Computed values

crystal, space group, system, theory, remark, result
orthorhombic BaNi2P4, #71, "r2SCAN structure, axes a < b < c", r²SCAN, -, mean Fermi velocity 5.75 ×10⁵ m/s
α-quartz SiO2, P3221, "C on Si's site next to interstitial H, charge -1, atom: O with 1 C at 1.41 Å and 1 Si at 1.63 Å, 1.4 Å from the defect", HSE06 ΔSCF on r2SCAN geometries, such values missed their lab check, core-level O 1s binding-energy shift (relative to the perfect crystal) -0.78 eV
dimerized Si(100)-(2×1) surface saturated with one H atom per dimer atom, -, "reaction Si-H* + Ru(dmbd)(CO)3 → Si-Ru(CO)3(dmbd·H)* (Ru(dmbd)(CO)3 = tricarbonyl(2,3-dimethylbutadiene)ruthenium), 1.18 nm² cell", HSE06-D3(BJ)//r2SCAN+rVV10, not checked against measurements, reaction energy (from the separated reactants to the adsorbed products) -0.55 eV
amorphous In-Zn-O with In:Zn = 1:5, -, "O atom (neighbours Zn at 2.03 Å (which has 4 O), In at 2.15 Å (5 O), In at 2.21 Å (5 O), In at 2.28 Å (6 O); 2.7 Å from the defect) at an O vacancy (charge 0; the missing O was bonded to 1 In and 3 Zn; nearest metals Zn at 1.7 Å, Zn at 1.8 Å, Zn at 2.1 Å, In at 2.2 Å and Zn at 2.9 Å)", r²SCAN, such values missed their lab check; a learned potential made the glass; it may ionize in a larger cell, quadrupole coupling C_Q of ¹⁷O -1.32 MHz; field-gradient asymmetry η 0.53
tetragonal BaTiO3(001) film (space group P4mm) between two short-circuited SrO-terminated SrRuO3(001) electrodes, -, "17 cation planes thick, ending in TiO2, cubic perovskite SrRuO3 strained to fit the film, abrupt single-domain model", r2SCAN+rVV10, not checked against measurements, lower principal strain of the electrode to fit the film (positive if tensile) 1.2 %; higher principal strain of the electrode to fit the film (positive if tensile) 1.2 %
elementary step CHOH* + * → CH* + OH* on Ru(10-15), -, -, harmonic transition-state theory on r2SCAN+rVV10//rev-vdW-DF2, the same calculation in rev-vdW-DF2 missed its lab check on barriers, "log10 of the forward rate constant in s⁻¹ (200 °C) 8.4; log10 of the forward rate constant in s⁻¹ (300 °C) 9.1; log10 of the forward rate constant in s⁻¹ (400 °C) 9.6; log10 of the backward rate constant in s⁻¹ (300 °C, per site at unit coverages) -5.7"
rupture of the Si–N bond of SiF3-NHSiH3 (a model cluster for silicon nitride) by a water molecule with the aid of the F⁻ anion in aqueous solution, -, "3 further explicit waters, etchant at 1 mol/L, associative path", r2SCAN-D4/SMD//B3LYP-D4, "this method missed its lab check; another path, with a much lower barrier, may be taken instead; ωB97M-V's Si-N barriers are far below those from measured etch rates", "Gibbs energy barrier at 25 °C (largest rise from the reactants or any minimum reached first) 65.9 kJ/mol; log10 of the Eyring rate per bond in s⁻¹ (25 °C, 1 mol/L of etchant) 1.3"
free pair of neutral neon and copper atoms, -, "lowest electronic state found, head-on collision, by centre-of-mass energy", scalar-relativistic CCSD(T), not checked against measurements, distance of closest approach (at 1000 eV) 0.4125 Å; distance of closest approach (at 3000 eV) 0.270 Å
SiF2I* → SiFI* + F* on the Ni/Si-terminated NiSi(010) surface (lattice parameters b < a < c), -, -, RPBE//rev-vdW-DF2, not checked against measurements, reaction energy (each species adsorbed separately) -0.56 eV
gaseous Mn(CO)4, -, name: tetracarbonylmanganese, ωB97M-V//ωB97X-D3(BJ), a ground state's spin is unsure, ground-state spin multiplicity 2
wurtzite AlN with Ga on 4.17% of the cation sites and Y on 4.17% of the cation sites, -, "stress-free, one quasi-random Al44Ga2Y2N48 cell", DFT-LDA, the same calculation in r2SCAN+rVV10 missed its lab check, electromechanical coupling kt² 8.5 %
overlayer of Al2O3 on (001)-oriented InAs terminated by indium atoms, -, Al atom (bonded to 5 O at 1.79 to 1.89 Å; 2.9 Å into the amorphous Al2O3 from the interface) in a stack, PBEsol ΔSCF on HSE06 geometries, atoms' shifts narrowly missed their lab check; one small model of the interface; the frozen core made Al's shifts 12% off in test molecules, core-level Al 2p binding-energy shift (relative to the mean line inside the amorphous Al2O3) -0.42 eV; initial-state part of the Al 2p shift (relative to the mean line inside the amorphous Al2O3) -0.29 eV; final-state (screening) part of the Al 2p shift (relative to the mean line inside the amorphous Al2O3) -0.13 eV
an adatom of Y on free-standing monolayer 1T-SnS2, -, -, HSE, "a shallow level, mostly set by the cell's size; depends on the cell's size; such values missed their lab check", transition level above valence band (+1/0) 2.10 eV; transition level below conduction band (+1/0) 0.42 eV; transition level relative to the vacuum level (+1/0) -5.34 eV
Cu at the Rh(111)/TaN(0001) coincidence interface with Ta-terminated WC-type TaN, -, "one solute atom per 1.00 nm², matched at 16:13 surface cells, rotated by 13.9°, TaN strained by 1.5% and 1.5%", GGA-PBEsol, "not checked against measurements; an idealized interface, with no sites tried inside the TaN", segregation energy from a substitutional site in bulk Rh (negative if bound) (most stable site) -0.20 eV
gas-phase abstraction reaction of H atoms with ScCl3 to give ScCl2 and HCl, -, -, PW6B95-D3(BJ)//ωB97X-D3(BJ), the same calculation in ωB97M-V missed its lab check on transition metals' reaction enthalpies, reaction enthalpy at 298 K 67.6 kJ/mol
"amorphous mixed oxide of indium, gallium and zinc in the atomic proportions 1:2:1", -, "O atom (bonded to 1 In, 1 Ga and 1 Zn; to 2 In, 1 Ga and 1 Zn without the defect; 3.75 Å from the defect) at an O vacancy (charge 0; the missing O was bonded to 1 In and 2 Ga; nearest metals In at 1.6 Å, Ga at 1.7 Å, Ga at 2.9 Å, In at 3.1 Å and Zn at 3.4 Å)", r²SCAN, not checked against measurements; a learned potential made the glass; includes a lasting rearrangement of the glass; with the core hole its sign may differ, initial-state O 1s binding-energy shift (relative to its element's mean in the defect-free film) -0.16 eV; initial-state O 1s binding-energy shift (relative to the same atom without the defect) -0.15 eV
gas-phase reaction W(C6H6)2 → W(C6H6) + C6H6, -, -, a collision-limit estimate on ωB97M(2)//PBE0-D3(BJ) with Lindemann falloff, not checked against measurements; far from the other functionals; a ground state's spin is unsure; the products need a change of spin, "log10 of an upper bound on the rate constant in s⁻¹ (300 °C, in 100 Pa of N2) -18.9"
perovskite cell of 8 SrTiO3 units with 1 of its titanium atoms replaced by silicon, -, "stress-free, space group R-3, pseudocubic axes a ≤ b ≤ c", GGA-PBEsol, the same calculation in r2SCAN+rVV10 missed its lab check; omits the quantum motion that keeps real SrTiO3 non-polar, soft-mode frequency along a 49 cm-1; soft-mode frequency along b 49 cm-1; soft-mode frequency along c 49 cm-1; soft-mode share of the ionic permittivity along a 0.41; soft-mode share of the ionic permittivity along b 0.41; soft-mode share of the ionic permittivity along c 0.41
"amorphous mixed oxide of indium, gallium and zinc in the atomic proportions 4:2:3", -, "O atom (bonded to 3 In and 1 Zn; 3.95 Å from the defect) at an O vacancy (charge 0; the missing O was bonded to 4 In; nearest metals In at 2.2 Å, In at 2.2 Å, In at 2.4 Å, In at 2.4 Å and In at 3.1 Å)", r²SCAN, such values missed their lab check; a learned potential made the glass, quadrupole coupling C_Q of ¹⁷O 3.10 MHz; field-gradient asymmetry η 0.44
the gas-phase dissociative ionization e⁻ + InH(OiPr) → InH + OiPr⁺ (rearranged) + 2 e⁻, -, -, ωB97M-V//ωB97X-D3(BJ), not checked against measurements, thermochemical threshold energy at 0 K 7.43 eV
Al3Sc, Pm-3m, Ti on Al's site, GGA-PBEsol, it's magnetic in only some functionals, local magnetic moment of the Ti defect atom along the cell's 0.56 μB
bare non-crystalline InGaZnO4, -, "surface In atom (bonded to 3 O, and to O of the adsorbate; 1.5 Å below the adsorbate-free surface's top heavy atom) beside reacted H2O (split into OH (on Ga and In) and H (on O)), coverage 0.86 per nm²", r2SCAN on r2SCAN+rVV10 geometries, "one small patch, and a learned potential made the glass; other products may be lower", "Bader charge of In (ground state) 1.80 e; Bader charge of In (with the core hole, counting its charge) 2.22 e"
AlMe2Cl adsorbed on bare α-Al2O3(1-102), -, "coverage 0.82 per nm², intact", rev-vdW-DF2//r2SCAN+rVV10, "not checked against measurements; counts from the monomer, though the vapour can be largely dimers", adsorption energy (negative if bound) -2.68 eV
La-substituted polar orthorhombic HfO2 with La on 6.25% of cation sites and 1.56% of the O sites vacant to compensate it, -, "(001) film at -2% biaxial strain, one quasi-random Hf30La2O63 cell, single domain, axis 1 the long one and 3 along the polarization as counted from fluorite", r²SCAN, not checked against measurements, elastic constant C11 420 GPa; elastic constant C22 380 GPa; elastic constant C33 411 GPa; elastic constant C23 146 GPa; elastic constant C13 135 GPa; elastic constant C12 177 GPa
"free-standing Hf0.5Zr0.5O2 slab (parent phase: polar orthorhombic Pca21, orientation: (110), cation layers: 8)", -, "polar axis c, Hf and Zr in alternate planes, 2×1 cell, bare", PBEsol on r2SCAN+rVV10 geometries, not checked against measurements, surface energy (mean of both faces) 1.59 J/m2; energy relative to the bulk monoclinic (P21/c) phase 512.7 meV per cation; energy of the crystal that it was cut from relative to the bulk monoclinic (P21/c) phase 55.8 meV per cation; magnitude of the difference between its faces' vacuum levels 0.01 eV
cubic In2O3, -, "Al-for-In substitution adjacent to an interstitial H atom, charge +1, on the In site with 6 O at 2.18 Å, atom: Al with 6 O at 1.90 to 2.05 Å, part of the defect", HSE06 ΔSCF on r2SCAN geometries, "such values missed their lab check, which had only other elements", core-level Al 2p binding-energy shift (relative to Al on In's site at charge 0) 0.45 eV
the gas-phase reaction BiH2(hmds) → BiH + SiMe3(NHSiMe3), -, hmds: bis(trimethylsilyl)amido, ωB97M(2)//PBE0-D3(BJ), not checked against measurements; spin-orbit coupling is treated only roughly, reaction enthalpy at 298 K -8.3 kJ/mol
O vacancy in the vicinity of the a-InGaZnO4/a-SiO2 interface (model no. 2), -, "5.4 Å into the amorphous SiO2 from interface 1, total charge 0, reaction: Si-Si + HCl → Si-Cl + H-Si", HISS + transition-state theory with a kT/h prefactor, one path at one site in one model; may include a change elsewhere in the stack; not checked against measurements, log10 of the zero-point-corrected forward rate per second (at 125 °C) -10.1; log10 of the zero-point-corrected forward rate per second (at 400 °C) -0.5; log10 of the zero-point-corrected reverse rate per second (at 125 °C) -5.8; log10 of the zero-point-corrected reverse rate per second (at 400 °C) 2.1
ZnSe, -, "Be-for-Zn substitution, neutral", r2SCAN + T-matrix and Boltzmann transport, this method missed its lab check; a lower structure may have been missed; this charge state may not be the stable one, threshold defect concentration (lowering the lattice thermal conductivity at 300 K by 10%) 5.9e+19 cm⁻³
"In-Ga-Zn-O in the amorphous phase, cation composition In:Ga:Zn = 2:1:3", -, -, DD-RSH-CAM (Thomas-Fermi range), "a learned potential made the glass; this method's gaps are too wide, to judge by measurements; larger cells give narrower gaps", theoretical gap with tail states 3.80 eV
silicon incorporated substitutionally at one site in the highest atomic plane of the stepped iridium (211) surface, -, -, BEEF-vdW on rescaled rev-vdW-DF2 geometries, the same calculation in rev-vdW-DF2 missed its lab check on pure metals, "substitution energy (Si taken from solid Si, Ir returned to solid Ir) -1.78 eV; segregation energy (from the like site 4.6 Å deep, negative if this site is favored) -1.54 eV"
SrHg2In2, I4/mmm, r2SCAN structure, HSE, -, mean Fermi velocity 10.8 ×10⁵ m/s